Relaxed structures from a DFT study of these cases:
- a 2-atom Ru cluster on Si(111), with one CH3 on each top Si atom
- a 3-atom Ru cluster on Si(111), with one CH3 on each top Si atom
- a 4-atom Ru cluster on Si(111), with one CH3 on each top Si atom
- a 5-atom Ru cluster on Si(111), with one CH3 on each top Si atom
- a 6-atom Ru cluster on Si(111), with one CH3 on each top Si atom

They can include metastable forms and reference structures, such as a clean host or a free molecule. Learned potentials proposed many of the starting structures, and made any amorphous part.

A slab (C9H36Ru3Si54, net moment 0.6 μB), relaxed in rev-vdW-DF2 with the first 27 atoms held:
102
Lattice="11.531 0 0 -5.7655 9.9861 0 0 0 29.4" pbc="T T F"
H 1.919 1.111 2
H 5.762 1.111 2
H 9.606 1.111 2
H -0.003 4.44 2
H 3.841 4.44 2
H 7.684 4.44 2
H -1.925 7.769 2
H 1.919 7.769 2
H 5.762 7.769 2
Si 1.919 1.111 3.496
Si 5.762 1.111 3.496
Si 9.606 1.111 3.496
Si -0.003 4.44 3.496
Si 3.841 4.44 3.496
Si 7.684 4.44 3.496
Si -1.925 7.769 3.496
Si 1.919 7.769 3.496
Si 5.762 7.769 3.496
Si 3.841 0.002 4.28
Si 7.684 0.002 4.28
Si 11.528 0.002 4.28
Si 1.919 3.33 4.28
Si 5.762 3.33 4.28
Si 9.606 3.33 4.28
Si -0.003 6.659 4.28
Si 3.841 6.659 4.28
Si 7.684 6.659 4.28
Si 3.84 0.005 6.608
Si 7.814 0.123 6.593
Si 11.415 0.117 6.596
Si 1.914 3.313 6.648
Si 5.765 3.307 6.649
Si 3.843 6.659 6.646
Si 0.041 6.762 6.649
Si -1.922 3.401 6.65
Si -3.881 6.739 6.66
Si -4.011 8.986 7.317
Si 0.166 9.01 7.294
Si 3.837 2.184 7.439
Si 3.845 8.86 7.444
Si -0.025 2.278 7.486
Si 7.709 2.281 7.48
Si 1.927 5.511 7.466
Si 5.749 5.502 7.474
Si -1.916 5.513 7.605
Ru -1.909 7.839 8.015
Ru -0.071 6.156 9.359
Ru 7.737 6.17 9.361
Si -3.959 8.669 9.604
Si 0.071 8.673 9.576
Si 3.841 1.907 9.776
Si 0.044 2.025 9.84
Si 7.64 2.026 9.831
Si 2.116 5.338 9.816
Si 5.509 5.339 9.825
Si 3.83 8.75 9.795
Si -1.963 4.824 9.93
Si -1.931 7.352 10.415
Si 1.93 0.797 10.575
Si 5.759 0.797 10.566
Si 9.607 0.969 10.616
Si 1.953 7.526 10.583
Si 5.702 7.539 10.602
Si 3.804 4.043 10.717
Si 0.096 4.169 10.788
Si 7.419 4.162 10.757
C -1.916 7.61 12.3
C 1.928 0.846 12.487
C 5.736 0.847 12.479
C 9.603 0.989 12.53
C 1.881 7.593 12.491
C 5.771 7.584 12.515
C 3.827 4.144 12.619
H -2.547 8.451 12.617
C 0.124 4.232 12.695
C 7.532 4.224 12.664
H -0.894 7.77 12.672
H 1.555 1.817 12.844
H 5.347 1.813 12.832
H -2.315 6.693 12.764
H 1.275 0.063 12.897
H 5.098 0.053 12.891
H 8.925 0.221 12.931
H 2.937 0.699 12.896
H 6.748 0.723 12.891
H 10.609 0.792 12.927
H 9.274 1.967 12.908
H 1.282 6.763 12.888
H 5.185 6.76 12.948
H 2.899 7.512 12.903
H 6.806 7.49 12.871
H 1.446 8.534 12.854
H 5.357 8.528 12.898
H 4.853 4.038 12.996
H 8.586 4.266 12.979
H -0.399 5.135 13.044
H 3.436 5.115 12.956
H 3.216 3.346 13.063
H 7.079 3.336 13.126
H -0.387 3.353 13.114
H 1.146 4.257 13.096
H 7.028 5.119 13.056

A slab (C9H36Ru4Si54), relaxed in r2SCAN+rVV10 with the first 27 atoms held:
103
Lattice="11.531 0 0 -5.7655 9.9861 0 0 0 29.4" pbc="T T F"
H 1.919 1.111 2
H 5.762 1.111 2
H 9.606 1.111 2
H -0.003 4.44 2
H 3.841 4.44 2
H 7.684 4.44 2
H -1.925 7.769 2
H 1.919 7.769 2
H 5.762 7.769 2
Si 1.919 1.111 3.496
Si 5.762 1.111 3.496
Si 9.606 1.111 3.496
Si -0.003 4.44 3.496
Si 3.841 4.44 3.496
Si 7.684 4.44 3.496
Si -1.925 7.769 3.496
Si 1.919 7.769 3.496
Si 5.762 7.769 3.496
Si 3.841 0.002 4.28
Si 7.684 0.002 4.28
Si 11.528 0.002 4.28
Si 1.919 3.33 4.28
Si 5.762 3.33 4.28
Si 9.606 3.33 4.28
Si -0.003 6.659 4.28
Si 3.841 6.659 4.28
Si 7.684 6.659 4.28
Si 0.132 0.01 6.62
Si 4.086 0.006 6.595
Si 7.877 0.056 6.634
Si 5.789 3.289 6.621
Si 1.941 3.361 6.62
Si 0.068 6.637 6.599
Si 7.676 6.629 6.589
Si 3.876 6.659 6.64
Si -1.883 3.352 6.658
Si 0.228 8.877 7.207
Si 0.038 2.228 7.396
Si 7.729 2.246 7.432
Si 3.832 2.27 7.41
Si 5.733 5.481 7.438
Si -1.965 5.563 7.426
Si 1.954 5.558 7.423
Si 3.984 8.875 7.409
Si -3.716 8.834 7.464
Ru -1.408 7.681 8.386
Ru 3.4 0.242 8.913
Ru 7.682 6.444 9.021
Ru -5.034 9.279 9.387
Si -0.017 2.192 9.735
Si 3.943 2.331 9.749
Si 7.666 2.224 9.767
Si 5.539 5.344 9.806
Si 1.838 5.549 9.773
Si 3.986 8.901 9.75
Si -1.744 5.988 10.097
Si -0.025 8.675 10.068
Si -2.999 8.346 10.201
Si 9.583 1.117 10.538
Si 7.583 4.459 10.496
Si 1.866 0.977 10.553
Si 5.758 1.038 10.552
Si -0.063 4.412 10.593
Si 2.089 7.736 10.602
Si 3.621 4.377 10.69
Si 5.921 7.472 10.657
Si -1.419 7.682 11.728
C 2.04 1 12.44
C 9.661 1.067 12.44
C 7.834 4.489 12.382
C 5.774 1.145 12.457
C 0.101 4.277 12.484
C 2.184 7.701 12.505
H 8.88 4.312 12.641
C 3.793 4.396 12.577
C 5.981 7.54 12.551
H 3.08 1.12 12.746
H 9.018 0.279 12.834
H 6.785 0.943 12.821
H 10.681 0.865 12.774
H 5.477 2.131 12.816
H 1.134 4.076 12.77
H 4.849 4.329 12.845
H 7.548 5.452 12.806
H 1.67 0.059 12.854
H 5.109 0.4 12.898
H 1.458 1.813 12.876
H 9.338 2.014 12.876
H -0.518 3.471 12.882
H 7.236 3.706 12.855
H 1.584 6.873 12.89
H 3.204 7.585 12.873
H 7.016 7.64 12.891
H 5.443 8.43 12.886
H 1.772 8.624 12.92
H 3.273 3.551 13.03
H -0.206 5.21 12.961
H 3.391 5.317 13
H 5.54 6.665 13.028
C -1.483 7.651 13.622
H -2.125 6.836 13.965
H -1.891 8.59 14.005
H -0.491 7.51 14.056

A slab (C9H36Ru4Si54), relaxed in r2SCAN+rVV10 with the first 27 atoms held:
103
Lattice="11.531 0 0 -5.7655 9.9861 0 0 0 29.4" pbc="T T F"
H 1.919 1.111 2
H 5.762 1.111 2
H 9.606 1.111 2
H -0.003 4.44 2
H 3.841 4.44 2
H 7.684 4.44 2
H -1.925 7.769 2
H 1.919 7.769 2
H 5.762 7.769 2
Si 1.919 1.111 3.496
Si 5.762 1.111 3.496
Si 9.606 1.111 3.496
Si -0.003 4.44 3.496
Si 3.841 4.44 3.496
Si 7.684 4.44 3.496
Si -1.925 7.769 3.496
Si 1.919 7.769 3.496
Si 5.762 7.769 3.496
Si 3.841 0.002 4.28
Si 7.684 0.002 4.28
Si 11.528 0.002 4.28
Si 1.919 3.33 4.28
Si 5.762 3.33 4.28
Si 9.606 3.33 4.28
Si -0.003 6.659 4.28
Si 3.841 6.659 4.28
Si 7.684 6.659 4.28
Si 7.831 0.012 6.59
Si 3.776 0.061 6.6
Si -1.86 3.349 6.583
Si 1.845 3.342 6.639
Si 5.728 3.291 6.632
Si 3.846 6.622 6.648
Si 0.113 6.927 6.588
Si 5.694 9.979 6.608
Si -3.777 6.598 6.713
Si 0.067 9.146 7.312
Si 7.592 2.129 7.402
Si 3.76 2.255 7.447
Si -1.594 5.487 7.446
Si -0.035 2.187 7.457
Si 1.88 5.548 7.458
Si 3.861 8.808 7.474
Si -4.004 8.925 7.489
Si 5.703 5.533 7.634
Ru -1.942 7.843 7.846
Ru 7.884 4.377 7.869
Ru -0.221 6.25 9.287
Ru 7.468 6.598 9.474
Si -0.132 8.837 9.599
Si -2.247 5.043 9.746
Si -0.076 2.135 9.809
Si 3.732 2.111 9.792
Si 7.545 2.284 9.796
Si 1.904 5.468 9.818
Si -4.167 8.926 9.798
Si 3.674 8.876 9.814
Si 5.307 5.509 9.942
Si -2.03 7.512 10.386
Si 5.659 1.025 10.536
Si 1.775 7.678 10.539
Si 9.467 1.126 10.558
Si 1.837 1.05 10.666
Si -0.257 4.292 10.673
Si 5.521 7.744 10.741
Si 3.575 4.231 10.764
Si 7.203 4.439 10.792
C -1.971 7.672 12.28
C 5.644 1.016 12.439
C 1.719 7.72 12.441
C 9.46 1.117 12.466
C 1.82 1.065 12.564
C -0.153 4.348 12.565
C 5.568 7.769 12.644
H -2.567 8.529 12.604
C 3.606 4.287 12.656
C 7.387 4.403 12.683
H -2.416 6.776 12.722
H -0.958 7.788 12.666
H 5.027 0.197 12.814
H 8.827 0.315 12.849
H 6.649 0.901 12.848
H 5.233 1.953 12.821
H 1.145 6.879 12.833
H 2.736 7.65 12.832
H 1.277 8.642 12.821
H 1.203 0.245 12.937
H 10.467 0.967 12.858
H 1.399 1.999 12.941
H 9.081 2.064 12.856
H 0.883 4.378 12.907
H -0.652 5.244 12.94
H 2.823 0.949 12.976
H -0.632 3.475 13.012
H 4.635 4.198 13.01
H 8.442 4.393 12.965
H 3.209 5.241 13.007
H 6.601 7.72 12.994
H 5.116 8.682 13.036
H 3.022 3.482 13.102
H 6.916 3.514 13.109
H 6.923 5.288 13.122
H 5.028 6.919 13.068

A slab (C9H36Ru4Si54), relaxed in r2SCAN+rVV10 with the first 27 atoms held:
103
Lattice="11.531 0 0 -5.7655 9.9861 0 0 0 29.4" pbc="T T F"
H 1.919 1.111 2
H 5.762 1.111 2
H 9.606 1.111 2
H -0.003 4.44 2
H 3.841 4.44 2
H 7.684 4.44 2
H -1.925 7.769 2
H 1.919 7.769 2
H 5.762 7.769 2
Si 1.919 1.111 3.496
Si 5.762 1.111 3.496
Si 9.606 1.111 3.496
Si -0.003 4.44 3.496
Si 3.841 4.44 3.496
Si 7.684 4.44 3.496
Si -1.925 7.769 3.496
Si 1.919 7.769 3.496
Si 5.762 7.769 3.496
Si 3.841 0.002 4.28
Si 7.684 0.002 4.28
Si 11.528 0.002 4.28
Si 1.919 3.33 4.28
Si 5.762 3.33 4.28
Si 9.606 3.33 4.28
Si -0.003 6.659 4.28
Si 3.841 6.659 4.28
Si 7.684 6.659 4.28
Si 3.975 0.034 6.582
Si 11.36 0.058 6.587
Si 7.724 0.18 6.569
Si 1.899 3.251 6.633
Si -1.939 3.396 6.645
Si 5.74 3.366 6.638
Si 3.758 6.67 6.619
Si 0.064 6.688 6.664
Si 7.641 6.687 6.678
Si -3.856 9.07 7.015
Si 0.199 8.913 7.321
Si -0.06 2.219 7.438
Si 3.843 2.194 7.44
Si 3.656 8.86 7.408
Si 7.671 2.321 7.465
Si 1.947 5.428 7.471
Si -1.931 5.563 7.51
Si 5.61 5.486 7.593
Ru 5.834 7.901 7.883
Ru -1.998 7.958 8.1
Ru -0.127 6.13 9.253
Ru 7.638 6.274 9.382
Si -3.981 8.659 9.442
Si 0.052 8.654 9.587
Si -2.024 4.792 9.741
Si 3.801 8.703 9.738
Si 3.773 1.852 9.767
Si -0.025 2.001 9.77
Si 7.593 2.022 9.802
Si 2.068 5.282 9.807
Si 5.437 5.213 9.898
Si -1.91 7.23 10.39
Si 1.828 0.751 10.502
Si 9.561 0.929 10.545
Si 5.661 7.415 10.549
Si 1.925 7.47 10.54
Si 5.717 0.784 10.554
Si 0.054 4.152 10.672
Si 7.451 4.174 10.73
Si 3.699 3.951 10.776
C -1.933 7.666 12.223
C 1.844 0.808 12.406
C 1.849 7.547 12.438
C 5.736 7.639 12.443
H -2.542 8.549 12.423
C 5.726 0.86 12.455
C 9.564 0.946 12.451
C -0.013 4.227 12.568
C 7.559 4.241 12.622
H -0.93 7.829 12.618
H 1.432 1.762 12.742
C 3.699 4.062 12.667
H 1.242 0.01 12.84
H 8.945 0.138 12.848
H 2.858 0.725 12.799
H 6.735 0.731 12.85
H 10.573 0.819 12.846
H 5.357 1.829 12.796
H 9.17 1.891 12.83
H 1.229 6.741 12.835
H -2.389 6.825 12.754
H 6.769 7.634 12.794
H 1.441 8.495 12.791
H 5.262 8.567 12.762
H 5.089 0.088 12.889
H 8.601 4.257 12.947
H -0.526 5.136 12.891
H 5.21 6.81 12.922
H 2.855 7.44 12.851
H -0.554 3.367 12.966
H 4.716 3.958 13.047
H 0.985 4.232 13.01
H 3.323 5.039 12.979
H 7.074 5.143 12.998
H 3.083 3.289 13.127
H 7.079 3.373 13.078

A slab (C9H36Ru4Si54), relaxed in PBEsol with the first 27 atoms held:
103
Lattice="11.531 0 0 -5.7655 9.9861 0 0 0 29.4" pbc="T T F"
H 1.919 1.111 2
H 5.762 1.111 2
H 9.606 1.111 2
H -0.003 4.44 2
H 3.841 4.44 2
H 7.684 4.44 2
H -1.925 7.769 2
H 1.919 7.769 2
H 5.762 7.769 2
Si 1.919 1.111 3.496
Si 5.762 1.111 3.496
Si 9.606 1.111 3.496
Si -0.003 4.44 3.496
Si 3.841 4.44 3.496
Si 7.684 4.44 3.496
Si -1.925 7.769 3.496
Si 1.919 7.769 3.496
Si 5.762 7.769 3.496
Si 3.841 0.002 4.28
Si 7.684 0.002 4.28
Si 11.528 0.002 4.28
Si 1.919 3.33 4.28
Si 5.762 3.33 4.28
Si 9.606 3.33 4.28
Si -0.003 6.659 4.28
Si 3.841 6.659 4.28
Si 7.684 6.659 4.28
Si 11.465 0.002 6.603
Si 3.767 0.067 6.596
Si -1.865 3.337 6.578
Si 5.742 3.288 6.626
Si 1.846 3.352 6.633
Si 3.856 6.61 6.643
Si 0.126 6.968 6.587
Si 2.104 9.981 6.583
Si -3.757 6.594 6.707
Si 0.073 9.199 7.299
Si 7.599 2.114 7.388
Si 3.764 2.265 7.435
Si -1.572 5.487 7.419
Si 1.877 5.556 7.449
Si -0.026 2.194 7.453
Si 3.891 8.791 7.479
Si -4.008 8.916 7.486
Si 5.719 5.531 7.625
Ru -1.93 7.85 7.836
Ru 7.888 4.369 7.856
Ru -0.19 6.256 9.255
Ru 7.481 6.597 9.459
Si -0.115 8.838 9.573
Si -2.229 5.022 9.722
Si -0.045 2.141 9.799
Si 3.763 2.099 9.775
Si 7.575 2.325 9.779
Si 1.941 5.465 9.802
Si -4.168 8.929 9.788
Si 3.686 8.888 9.811
Si 5.294 5.522 9.923
Si -2.012 7.499 10.356
Si 5.704 1.028 10.509
Si 9.491 1.149 10.539
Si 1.788 7.674 10.518
Si -0.212 4.307 10.649
Si 1.865 1.052 10.656
Si 5.532 7.741 10.734
Si 3.594 4.209 10.763
Si 7.208 4.47 10.785
C -1.934 7.686 12.246
C 5.702 1.016 12.412
C 9.503 1.131 12.446
C 1.737 7.718 12.42
C -0.13 4.365 12.543
C 1.865 1.06 12.555
H -0.909 7.827 12.618
C 5.591 7.772 12.636
H -2.55 8.543 12.566
C 3.622 4.274 12.654
C 7.384 4.427 12.677
H -2.362 6.778 12.707
H 5.061 0.203 12.791
H 8.843 0.341 12.837
H 6.718 0.87 12.809
H 10.522 0.939 12.818
H 5.318 1.972 12.803
H 9.164 2.098 12.849
H 1.18 6.857 12.82
H 2.77 7.671 12.802
H 1.276 8.641 12.803
H 1.232 0.241 12.933
H 1.463 2.01 12.942
H 0.914 4.395 12.895
H -0.638 5.27 12.914
H 2.882 0.922 12.953
H -0.618 3.483 12.986
H 4.659 4.168 13.01
H 8.449 4.425 12.961
H 3.236 5.246 13.001
H 6.637 7.707 12.976
H 5.156 8.706 13.025
H 3.018 3.472 13.102
H 6.918 3.521 13.096
H 6.905 5.312 13.124
H 5.036 6.928 13.073

A slab (C9H36Ru4Si54), relaxed in rev-vdW-DF2 with the first 27 atoms held:
103
Lattice="11.531 0 0 -5.7655 9.9861 0 0 0 29.4" pbc="T T F"
H 1.919 1.111 2
H 5.762 1.111 2
H 9.606 1.111 2
H -0.003 4.44 2
H 3.841 4.44 2
H 7.684 4.44 2
H -1.925 7.769 2
H 1.919 7.769 2
H 5.762 7.769 2
Si 1.919 1.111 3.496
Si 5.762 1.111 3.496
Si 9.606 1.111 3.496
Si -0.003 4.44 3.496
Si 3.841 4.44 3.496
Si 7.684 4.44 3.496
Si -1.925 7.769 3.496
Si 1.919 7.769 3.496
Si 5.762 7.769 3.496
Si 3.841 0.002 4.28
Si 7.684 0.002 4.28
Si 11.528 0.002 4.28
Si 1.919 3.33 4.28
Si 5.762 3.33 4.28
Si 9.606 3.33 4.28
Si -0.003 6.659 4.28
Si 3.841 6.659 4.28
Si 7.684 6.659 4.28
Si 7.846 0.011 6.601
Si 11.463 0.006 6.618
Si 3.775 0.067 6.607
Si -1.866 3.345 6.59
Si 5.726 3.295 6.638
Si 1.841 3.357 6.648
Si 0.123 6.955 6.585
Si -3.772 6.606 6.711
Si 3.852 6.627 6.657
Si 0.07 9.178 7.347
Si 7.583 2.128 7.431
Si -0.033 2.199 7.48
Si 3.755 2.264 7.463
Si -1.556 5.478 7.472
Si 1.876 5.567 7.472
Si 3.874 8.811 7.502
Si -4.009 8.931 7.523
Si 5.704 5.54 7.657
Ru 7.882 4.389 7.88
Ru -1.94 7.832 7.852
Ru -0.218 6.264 9.339
Ru 7.488 6.607 9.529
Si -0.132 8.857 9.64
Si 3.742 2.119 9.818
Si -0.063 2.155 9.842
Si 7.551 2.324 9.84
Si -2.249 5.013 9.784
Si 1.923 5.492 9.843
Si -4.186 8.943 9.837
Si 3.677 8.9 9.85
Si 5.302 5.526 9.975
Si -2.022 7.524 10.449
Si 5.673 1.046 10.579
Si 9.475 1.155 10.593
Si 1.78 7.699 10.583
Si 1.846 1.066 10.705
Si -0.237 4.308 10.725
Si 3.577 4.235 10.802
Si 5.514 7.755 10.794
Si 7.2 4.468 10.877
C -1.965 7.695 12.354
C 5.655 1.038 12.493
C 9.479 1.144 12.51
C 1.733 7.733 12.495
C 1.838 1.081 12.614
C -0.152 4.363 12.629
C 3.604 4.31 12.704
H -0.947 7.839 12.741
C 5.564 7.786 12.707
H -2.587 8.544 12.677
C 7.38 4.433 12.778
H -2.391 6.783 12.802
H 5.019 0.224 12.869
H 8.818 0.356 12.899
H 6.667 0.899 12.898
H 10.492 0.957 12.895
H 5.263 1.989 12.881
H 9.134 2.11 12.908
H 1.156 6.885 12.889
H 2.76 7.661 12.884
H 1.291 8.661 12.882
H 1.207 0.264 12.993
H 2.852 0.946 13.018
H 1.434 2.027 12.999
H 0.888 4.422 12.98
H -0.681 5.253 12.998
H 3.221 5.282 13.045
H -0.614 3.472 13.076
H 4.638 4.205 13.064
H 8.444 4.444 13.059
H 5.01 6.94 13.139
H 6.606 7.724 13.053
H 5.123 8.715 13.098
H 3 3.515 13.159
H 6.925 3.528 13.206
H 6.897 5.315 13.223

A slab (C9H36Ru5Si54), relaxed in r2SCAN+rVV10 with the first 27 atoms held:
104
Lattice="11.531 0 0 -5.7655 9.9861 0 0 0 29.4" pbc="T T F"
H 1.919 1.111 2
H 5.762 1.111 2
H 9.606 1.111 2
H -0.003 4.44 2
H 3.841 4.44 2
H 7.684 4.44 2
H -1.925 7.769 2
H 1.919 7.769 2
H 5.762 7.769 2
Si 1.919 1.111 3.496
Si 5.762 1.111 3.496
Si 9.606 1.111 3.496
Si -0.003 4.44 3.496
Si 3.841 4.44 3.496
Si 7.684 4.44 3.496
Si -1.925 7.769 3.496
Si 1.919 7.769 3.496
Si 5.762 7.769 3.496
Si 3.841 0.002 4.28
Si 7.684 0.002 4.28
Si 11.528 0.002 4.28
Si 1.919 3.33 4.28
Si 5.762 3.33 4.28
Si 9.606 3.33 4.28
Si -0.003 6.659 4.28
Si 3.841 6.659 4.28
Si 7.684 6.659 4.28
Si 3.866 0.07 6.62
Si 2.004 3.347 6.592
Si -1.887 3.362 6.6
Si 5.847 3.376 6.628
Si 0.198 6.642 6.608
Si -3.71 6.673 6.613
Si 4.039 6.731 6.636
Si 1.956 9.976 6.624
Si 0.041 0.038 6.667
Si 2.154 5.573 7.204
Si -0.034 2.246 7.431
Si 3.916 2.285 7.362
Si 5.913 5.577 7.443
Si -3.806 8.878 7.397
Si -0.003 8.914 7.363
Si 3.882 8.912 7.446
Si 7.67 2.18 7.486
Si -1.812 5.547 7.512
Ru 0.518 4.396 8.381
Ru 9.612 3.095 9.021
Ru -0.444 7.018 8.999
Ru -1.962 9.6 9.447
Ru -3.095 5.977 9.484
Si 3.765 2.112 9.681
Si -4.006 8.407 9.679
Si 0.404 9.059 9.657
Si 7.397 2.056 9.833
Si 5.935 5.521 9.798
Si 3.703 8.854 9.778
Si 0.242 2.531 10.002
Si 1.993 5.163 10.076
Si -1.026 5 10.207
Si 1.891 0.829 10.525
Si 9.433 1.115 10.489
Si 1.888 7.46 10.534
Si 4.097 4.234 10.616
Si 5.54 7.695 10.621
Si 7.912 4.13 10.708
Si -1.919 7.591 10.727
Si 5.501 0.92 10.758
Si 0.553 4.19 11.684
C 1.95 0.858 12.43
C 9.66 1.13 12.38
C 1.824 7.681 12.425
C 4.254 4.238 12.506
C 5.671 7.727 12.515
C 5.606 0.959 12.642
C 8.033 4.138 12.6
C -1.839 7.549 12.607
H 10.4 0.39 12.684
H 9.982 2.107 12.742
H 2.116 8.688 12.729
H 2.54 1.706 12.783
H 5.211 3.826 12.828
H 0.826 7.471 12.811
H -3.36 9.931 12.817
H 8.718 0.876 12.874
H 0.949 0.963 12.854
H -2.498 4.459 12.903
H 4.191 5.264 12.875
H 6.359 6.95 12.854
H 2.512 6.971 12.889
H 6.042 8.688 12.871
H 6.101 0.059 13.009
H 6.177 1.823 12.981
H 3.454 3.664 12.975
H 7.325 4.868 12.998
H -1.382 6.618 12.954
H 4.698 7.549 12.976
H -2.856 7.588 13.007
H -1.281 8.393 13.016
H 4.61 1.01 13.083
H 7.829 3.17 13.055
C 0.582 4.129 13.578
H 1.325 3.421 13.948
H -0.392 3.828 13.972
H 0.823 5.117 13.978

A slab (C9H36Ru5Si54), relaxed in r2SCAN+rVV10 with the first 27 atoms held:
104
Lattice="11.531 0 0 -5.7655 9.9861 0 0 0 29.4" pbc="T T F"
H 1.919 1.111 2
H 5.762 1.111 2
H 9.606 1.111 2
H -0.003 4.44 2
H 3.841 4.44 2
H 7.684 4.44 2
H -1.925 7.769 2
H 1.919 7.769 2
H 5.762 7.769 2
Si 1.919 1.111 3.496
Si 5.762 1.111 3.496
Si 9.606 1.111 3.496
Si -0.003 4.44 3.496
Si 3.841 4.44 3.496
Si 7.684 4.44 3.496
Si -1.925 7.769 3.496
Si 1.919 7.769 3.496
Si 5.762 7.769 3.496
Si 3.841 0.002 4.28
Si 7.684 0.002 4.28
Si 11.528 0.002 4.28
Si 1.919 3.33 4.28
Si 5.762 3.33 4.28
Si 9.606 3.33 4.28
Si -0.003 6.659 4.28
Si 3.841 6.659 4.28
Si 7.684 6.659 4.28
Si 7.707 0.178 6.562
Si 1.93 3.271 6.65
Si 5.761 3.251 6.611
Si -1.889 3.368 6.642
Si 3.78 6.623 6.604
Si 0.046 6.698 6.648
Si -1.899 9.971 6.591
Si 5.606 9.956 6.628
Si -3.864 6.703 6.687
Si 3.622 8.834 7.372
Si 0.177 8.932 7.351
Si 0.006 2.202 7.475
Si 3.847 2.165 7.473
Si 7.727 2.312 7.482
Si 5.723 5.368 7.482
Si 1.923 5.475 7.474
Si -1.986 5.517 7.582
Si -3.915 9.089 7.551
Ru 5.714 7.683 7.876
Ru -1.921 7.897 7.924
Ru -5.253 9.97 9.353
Ru 7.785 6.456 9.555
Ru -0.026 6.533 9.679
Si 0.106 8.845 9.652
Si 3.88 8.78 9.664
Si 3.942 2.15 9.832
Si 7.766 2.079 9.828
Si 0.076 2.273 9.846
Si 5.763 5.298 9.777
Si 2.137 5.476 9.823
Si -1.833 5.007 9.857
Si -3.141 8.857 9.852
Si 6.029 7.832 10.44
Si 5.832 0.976 10.602
Si 9.749 1.012 10.564
Si 2.109 1.045 10.732
Si 3.92 4.32 10.738
Si 2.025 7.661 10.65
Si 7.659 4.244 10.772
Si 0.2 4.368 10.851
Si -1.845 7.278 10.961
C 5.814 7.755 12.327
C 5.81 0.934 12.503
C 9.732 0.977 12.467
C 2.072 7.698 12.55
C 2.068 1.035 12.628
C 3.914 4.332 12.629
H 5.327 6.82 12.616
C 7.702 4.231 12.668
C 0.192 4.26 12.739
H 5.231 8.587 12.722
H 9.318 1.913 12.847
H 6.804 7.767 12.791
H 5.18 0.117 12.859
H 9.122 0.159 12.853
H 6.815 0.792 12.904
H 10.742 0.868 12.866
H 5.415 1.868 12.908
H 1.57 6.812 12.945
C -1.845 7.385 12.854
H 3.093 7.719 12.933
H 1.546 8.574 12.936
H 1.536 0.146 12.975
H 3.076 1.016 13.044
H 1.55 1.909 13.026
H 3.302 3.52 13.023
H 4.93 4.204 13.007
H 8.731 4.196 13.031
H 3.526 5.278 13.012
H -0.324 3.361 13.081
H 7.177 3.363 13.071
H 1.205 4.249 13.144
H -0.32 5.132 13.149
H 7.235 5.136 13.06
H -0.828 7.552 13.216
H -2.47 8.212 13.194
H -2.222 6.466 13.306

A slab (C9H36Ru5Si54, net moment 0.4 μB), relaxed in r2SCAN+rVV10 with the first 27 atoms held:
104
Lattice="11.531 0 0 -5.7655 9.9861 0 0 0 29.4" pbc="T T F"
H 1.919 1.111 2
H 5.762 1.111 2
H 9.606 1.111 2
H -0.003 4.44 2
H 3.841 4.44 2
H 7.684 4.44 2
H -1.925 7.769 2
H 1.919 7.769 2
H 5.762 7.769 2
Si 1.919 1.111 3.496
Si 5.762 1.111 3.496
Si 9.606 1.111 3.496
Si -0.003 4.44 3.496
Si 3.841 4.44 3.496
Si 7.684 4.44 3.496
Si -1.925 7.769 3.496
Si 1.919 7.769 3.496
Si 5.762 7.769 3.496
Si 3.841 0.002 4.28
Si 7.684 0.002 4.28
Si 11.528 0.002 4.28
Si 1.919 3.33 4.28
Si 5.762 3.33 4.28
Si 9.606 3.33 4.28
Si -0.003 6.659 4.28
Si 3.841 6.659 4.28
Si 7.684 6.659 4.28
Si 11.452 0.041 6.609
Si 3.82 0.073 6.607
Si 9.592 3.327 6.588
Si 1.854 3.354 6.65
Si 3.851 6.618 6.646
Si 0.065 6.846 6.623
Si 2.06 9.916 6.568
Si 5.762 3.277 6.652
Si -3.805 6.649 6.676
Si 7.631 2.062 7.393
Si 0.061 9.112 7.367
Si -0.059 2.238 7.471
Si 3.763 2.257 7.473
Si -1.687 5.51 7.506
Si 1.899 5.551 7.48
Si 3.887 8.806 7.486
Si -4.005 8.98 7.477
Si 5.757 5.616 7.591
Ru 7.805 4.39 7.895
Ru -1.985 7.851 7.874
Ru -0.239 6.246 9.318
Ru 5.617 3.391 9.58
Ru 7.451 6.624 9.557
Si -0.118 8.871 9.65
Si 7.569 2.109 9.71
Si 3.625 2.043 9.819
Si -0.129 2.169 9.83
Si -2.256 4.978 9.799
Si 1.943 5.457 9.845
Si 3.679 8.882 9.835
Si -4.102 8.958 9.776
Si 5.228 5.708 9.867
Si -2.01 7.49 10.422
Si 5.59 1.045 10.639
Si 9.447 1.118 10.623
Si 1.771 7.691 10.563
Si 1.746 1.061 10.724
Si -0.164 4.32 10.714
Si 3.65 4.225 10.833
Si 5.572 7.828 10.783
Si 7.238 4.511 10.853
C -1.966 7.704 12.311
C 5.579 1.009 12.54
C 9.432 1.145 12.523
C 1.732 7.724 12.465
C 1.765 1.077 12.616
C -0.141 4.366 12.609
H -2.54 8.586 12.604
C 3.606 4.325 12.724
C 7.351 4.44 12.743
H -0.955 7.8 12.707
C 5.562 7.817 12.681
H -2.445 6.834 12.77
H 1.317 8.659 12.846
H 5.063 0.125 12.92
H 8.791 0.356 12.92
H 6.594 1.007 12.94
H 10.437 0.999 12.923
H 5.072 1.896 12.925
H 9.059 2.104 12.886
H 1.138 6.899 12.861
H 2.749 7.626 12.851
H 1.147 0.266 13.006
H 2.779 0.945 12.998
H 1.37 2.019 12.998
H -0.671 3.509 13.027
H 0.878 4.36 12.999
H -0.629 5.276 12.962
H 6.986 3.48 13.115
H 4.624 4.319 13.117
H 8.382 4.572 13.079
H 3.116 5.244 13.051
H 5.025 6.944 13.059
H 6.584 7.776 13.062
H 5.075 8.707 13.083
H 3.075 3.479 13.161
H 6.747 5.233 13.191
